1. tetragonal Hf5CuZn4 [P4/mmm, #123]: r2SCAN lattice constant a 3.266 Å, lattice constant c 16.37 Å
2. Ag2AuSn [P4/mmm]: r2SCAN lattice constant a 4.160 Å, lattice constant c 4.372 Å
3. monoclinic Ba4Se2IBr [P2/m, #10], substitutional Te impurity at the Se site (site 2 of 2), 1 of 8 replaced: r2SCAN lattice constant a 8.220 Å, lattice constant b 4.755 Å, lattice constant c 8.345 Å, mean distance from the doped site to its 6 nearest neighbours 3.348 Å, change in volume per atom 1.429 %
4. chalcopyrite silver gallium disulfide [I-42d, #122]: HSE06 lattice constant a 5.770 Å, lattice constant c 10.46 Å [experiment: a = 5.75 Å (chalcopyrite, 300 K)]
5. MgZrIrIn [F-43m]: r2SCAN lattice constant a 6.597 Å, density 9.777 g/cm³, mean distance to the nearest neighbour 2.857 Å, shortest distance between two atoms 2.857 Å
6. ZrNi5Si [P4/mmm], Fe substituting for Ni (12-fold site), 1 in 20: r2SCAN lattice constant a 3.685 Å, lattice constant c 6.451 Å, mean distance from the doped site to its 12 nearest neighbours 2.625 Å, change in volume per atom -0.247 %
7. tetragonal Ti2TaMn [P4/mmm, #123], substitutional Zr impurity at the Ti site, 1 of 16 replaced: r2SCAN lattice constant a 3.000 Å, lattice constant c 6.898 Å, mean distance from the doped site to its 13 nearest neighbours 2.882 Å, change in volume per atom 1.168 %
8. monoclinic In3PAsSb [Pm, #6]: r2SCAN lattice constant a 7.595 Å, lattice constant b 4.371 Å, lattice constant c 10.72 Å, β of the conventional cell 90.06 °
9. rhombohedral Pb3CdSe3Te [R3m, #160]: r2SCAN lattice constant a 4.345 Å, lattice constant c 42.55 Å
10. D019 WIr3 [P63/mmc], Ge substituting for W, 1 in 6: r2SCAN lattice constant a 5.514 Å, lattice constant c 4.404 Å, mean distance from the doped site to its 12 nearest neighbours 2.757 Å, change in volume per atom -0.186 %
11. monoclinic Ba4Au2AsP [P2/m, #10], substitutional Cd impurity at the Au site (site 1 of 2), 1 of 8 replaced: r2SCAN lattice constant a 8.175 Å, lattice constant b 4.762 Å, lattice constant c 8.261 Å, mean distance from the doped site to its 6 nearest neighbours 3.634 Å, change in volume per atom 1.080 %
12. tetragonal Sc2RuPd [P4/mmm, #123]: r2SCAN lattice constant a 3.254 Å, lattice constant c 6.419 Å